GeO in R3m, No. 160 by DFT-HSE06 => calculated band gap 2.03 eV
IrSCl in P63mc by r²SCAN+rVV10 => volume 19.3 Å³ per atom